DFT results

When dissociation of adsorbed Co(CH<sub>3</sub>NC(CH<sub>3</sub>)NCH<sub>2</sub>) into adsorbed Co and adsorbed CH<sub>3</sub>NC(CH<sub>3</sub>)NCH<sub>2</sub> on Co/Si-terminated CoSi<sub>2</sub>(110) is calculated with r2SCAN+rVV10//rev-vdW-DF2 (remark: this method puts whole depositions too far uphill), the reaction energy relative to isolated adsorbed species, without coadsorbate interactions is -0.72 eV. We ran RPBE//rev-vdW-DF2 on CH<sub>2</sub>C(C)CH* dissociation into CH<sub>2</sub>CC* and CH* on the Al/Ru-terminated RuAl(110) surface (remark: not checked against measurements) and found that its reaction energy relative to isolated adsorbed species, without coadsorbate interactions is -0.52 eV. We ran r2SCAN+rVV10 on the etch step Cl2(g) → Cl (on 1 O) + Cl (on 1 Zn) (Cl2 breaking its Cl-Cl bond) on clean amorphous InGaZnO<sub>4</sub> surface (1.16 nm² surface cell) (remark: not checked against measurements; one patch of a glass that a learned potential made; the molecule's bond ends only stretched, and its full parting wasn't followed) and found that its reaction energy ΔE<sub>r</sub> (product relative to isolated reactants) is -1.28 eV. When the surface reaction AlH(CH<sub>3</sub>)<sub>2</sub>* → AlH(CH<sub>3</sub>)* + CH<sub>3</sub>* on NiAl(110) (Al/Ni termination) precovered with 1.2 iPr-dad/nm² (1.64 nm² cell, iPr-dad: 1,4-diisopropyl-1,4-diazabutadiene) is calculated with rev-vdW-DF2 (remark: this method puts whole depositions too far uphill), the reaction energy relative to isolated adsorbed species, without coadsorbate interactions is 0.36 eV. We ran rev-vdW-DF2//r2SCAN+rVV10 on the reaction OH* → O* + H* (decomposition of an adsorbed fragment; the group's H moves to a surface N atom that is three or more bonds from its site, and its O atom bonds to a surface In atom that is two bonds from its site) at two bonded surface atoms (In-OH and N-H) on otherwise clean InN(11-20) (1.40 nm² cell) (remark: not checked against measurements; the reference surface relaxed to a lower form) and found that its reaction energy (negative = exothermic) is 0.48 eV. When the etch step (*F)2(*O)(*OH)2AlF → the surface without it + AlF3(g) (AlF3 leaving; once the site has reacted with 3 HF) on clean α-Al<sub>2</sub>O<sub>3</sub>(1-102) surface (1.22 nm² surface cell) is calculated with r2SCAN+rVV10 (remark: not checked against measurements; other bonds change too), the ΔE<sub>r</sub> (final state: separated products) is 4.09 eV and the desorption energy of the gas-phase product is 3.68 eV. We ran RPBE//rev-vdW-DF2 on the elementary step N<sub>2</sub>H<sub>4</sub>* → NH<sub>2</sub>NH* + H* on Rh(111) precovered with 1.9 cyclopentadienyl groups per nm² (surface cell area 1.57 nm²) (remark: not checked against measurements) and found that its reaction energy relative to isolated adsorbed species, without coadsorbate interactions is -0.05 eV. We ran optB88-vdW//rev-vdW-DF2 on HCN* → CN* + H* on Ir(111) precovered with 6.8 × 10¹⁴ CN cm⁻² (surface cell area 1.03 nm²) (remark: not checked against measurements; the layer rearranges into a higher form than its reference, and a lower one may exist; the search may have missed a lower arrangement of the layer) and found that its reaction energy relative to isolated adsorbed species, without coadsorbate interactions is 1.33 eV. When the elementary step HI* → H* + I* on Cl/Mo(110) (Cl precoverage 8.9 nm⁻²) (surface cell area 1.12 nm²) is calculated with RPBE//rev-vdW-DF2 (remark: not checked against measurements; the layer rearranges into a higher form than its reference, and a lower one may exist), the reaction energy relative to isolated adsorbed species, without coadsorbate interactions is 0.21 eV. When the reaction P-O + HBr → P-Br + H-O of one molecule with one P-O bond in BPSG with an atomic ratio B:P:Si = 3:2:14 (modeled as Si<sub>28</sub>B<sub>6</sub>P<sub>4</sub>O<sub>75</sub>) (one representative site: d(P–O) = 1.58 Å, ∠P–O–B = 140°, attacked P neighbors 4 O, leaving O neighbors 1 B + 1 P) is calculated with PBE0-D3(BJ) on r2SCAN+rVV10 geometries (remark: the same calculation in r2SCAN+rVV10 missed its lab check on reaction energies; the glass is a bond-switching model; other bonds change too), the reaction energy relative to the gas-phase molecule and the pristine glass (negative = exothermic) is 0.55 eV. When the reaction Hf(MeCp)2(CH3)* → Hf(MeCp)2* + CH3* on Hf/N-terminated HfN(100) is calculated with optB88-vdW//rev-vdW-DF2 (remark: this method puts whole depositions too far uphill), the reaction energy relative to isolated adsorbed species, without coadsorbate interactions is -0.12 eV. We ran r2SCAN+rVV10//rev-vdW-DF2 on the reaction HI* → H* + I* on Al/Cu-terminated η2-CuAl(001) (axes b < c < a) (remark: not checked against measurements) and found that its reaction energy relative to isolated adsorbed species, without coadsorbate interactions is -1.77 eV.